DFT results

formula; case; theory; remark; result
the reaction RuCp2* → Ru(cyclo[CCHCHCHCH])(Cp)* + H* on Ru(0001); -; r2SCAN+rVV10//rev-vdW-DF2; this method puts whole depositions too far uphill; ΔEr (each adsorbed species calculated separately) -2.57 eV
Si(110), with one H on each top Si atom; reaction Si-H* + SiHCl3 → Si-SiCl3* + H2, 1.25 nm² cell; r2SCAN+rVV10; not checked against measurements; "ΔE_rxn (separated reactants → adsorbed products) -0.06 eV; net reaction energy with reactants and products at infinite separation -0.01 eV; gaseous product desorption energy 0.04 eV"
Co(0001) (clean surface); "reaction Hf(NMe2)4 → C8H23HfN4* + H* (by C-H scission; Hf(NMe2)4 = tetrakis(dimethylamido)hafnium) at a full inhibitor layer of (dimethylamino)trimethylsilane (bound by SiMe3(NMe2) → SiC5H14N* + ½ H2; 2.0 per nm²), less one molecule per cell,, surface cell area 1.47 nm²"; optB88-vdW//r2SCAN+rVV10; not checked against measurements; ΔE_rxn (separated reactants → adsorbed products) -1.83 eV
dissociation of SiClOC(CH3)(CHC(CH3)(O))* into acac* and SiCl* on Si-terminated IrSi(011) (b < a < c setting); acac: acetylacetonate; optB88-vdW//rev-vdW-DF2; not checked against measurements; ΔEr (each adsorbed species calculated separately) 0.95 eV
HCl* + O* → OH* + Cl* on the silicon-terminated (110) surface of Mo5Si3; -; rev-vdW-DF2; not checked against measurements; ΔEr (each adsorbed species calculated separately) -1.19 eV
amorphous HfO2 surface with an OH density of 6.7 nm⁻²; "reaction O-H* + Hf(NEtMe)4 → O-Hf(NEtMe)3* + HNEtMe (Hf(NEtMe)4 = tetrakis(ethylmethylamido)hafnium) at a full inhibitor layer of aniline (bound by aniline + OH* → C6H6N* + H2O; 4.2 per nm²), less one molecule per cell,, surface cell area 1.19 nm²"; rev-vdW-DF2//r2SCAN+rVV10; "not checked against measurements; a surface atom is drawn up, over an unknown barrier; one patch of a glass that a learned potential made"; "ΔE_rxn (separated reactants → adsorbed products) -0.26 eV; net reaction energy with reactants and products at infinite separation 0.55 eV"
the reaction CCHCHCHCHC* → 2 CHCHC* on Si-terminated Mo3Si(110); -; optB88-vdW//rev-vdW-DF2; not checked against measurements; ΔEr (each adsorbed species calculated separately) -0.69 eV
a-SiN:H ([H] = 20 at.%, cell composition Si44N62H26); reaction Si-H + H2S → Si-SH + H2 of one molecule with one Si-H bond, minimum over the sampled bonds of this type; rev-vdW-DF2 on r2SCAN+rVV10 geometries; "the same calculation in r2SCAN+rVV10 missed its lab check on reaction energies; the glass is a bond-switching model"; energy change on reaction (starting from the free gas and the empty glass, by-product lost to the gas phase, negative if energetically favoured) -0.95 eV
the reaction CH3NH* → CH2NH* + H* on Al/Ni-terminated NiAl(110); -; rev-vdW-DF2; not checked against measurements; ΔEr (each adsorbed species calculated separately) 0.42 eV
CCO(a) → C2(a) + O(a) on the Rh(111) surface with a preadsorbed oxygen density of 7.9 atoms/nm²; supercell area of 1.01 nm²; rev-vdW-DF2; "not checked against measurements; the layer rearranges into a higher form than its reference, and a lower one may exist; the search may have missed a lower arrangement of the layer"; ΔEr (each adsorbed species calculated separately) 2.78 eV
clean (110) surface of Mo; "reaction Br* + H* → HBr (ligand's removal by adsorbed hydrogen; following HBr → Br* + H*), 1.12 nm² supercell"; r2SCAN+rVV10; not checked against measurements; ΔE_rxn (separated products) 3.35 eV
reaction acac* → CH3C(CH)O* + CH3CO* on Ir(111); acac: acetylacetonate; optB88-vdW//rev-vdW-DF2; not checked against measurements; ΔEr (each adsorbed species calculated separately) -0.70 eV
Cu2O(100) with 5.6 bridging OH per nm² (a model of copper's native oxide); reaction butanal → C4H7O* + H* (as an enolate), 1.43 nm² cell; rev-vdW-DF2//r2SCAN+rVV10; not checked against measurements; ΔE, separated reactants → adsorbed products, annealed surface -0.30 eV
reaction HI* + O* → OH* + I* on Ni/Si-terminated NiSi(010) (axes b < a < c); -; r2SCAN+rVV10//rev-vdW-DF2; not checked against measurements; ΔEr (each adsorbed species calculated separately) -1.31 eV
the reaction CH3CH* → CH3* + CH* on Al/Sc-terminated Al3Sc(111); -; r2SCAN+rVV10//rev-vdW-DF2; not checked against measurements; ΔEr (each adsorbed species calculated separately) 0.49 eV
surface reaction SiCl3OC(CH3)(CHC(CH3)(O))(ads) → acac(ads) + SiCl3(ads) on NiSi2(111) with Si termination; acac: acetylacetonate; r2SCAN+rVV10//rev-vdW-DF2; "not checked against measurements; a lower, chelated state may have been missed"; ΔEr (each adsorbed species calculated separately) -0.13 eV